[r²SCAN] H at an interstitial site of a-InGaSnZnO (In:Ga:Sn:Zn = 2:1:1:2), mean over O sites bonded to 1 In + 1 Ga + 1 Sn + 1 Zn (remark: a learned potential made the glass; not checked against measurements): energy offset from the mean O site, q = +1 = 0.18 eV
[r²SCAN] hydrogen interstitial defect in amorphous In-Si-Zn oxide of metal composition In:Si:Zn = 3:1:2, site average, O bonded to 2×In + 1×Si (remark: a learned potential made the glass; not checked against measurements): energy offset from the mean O site, q = +1 = 0.34 eV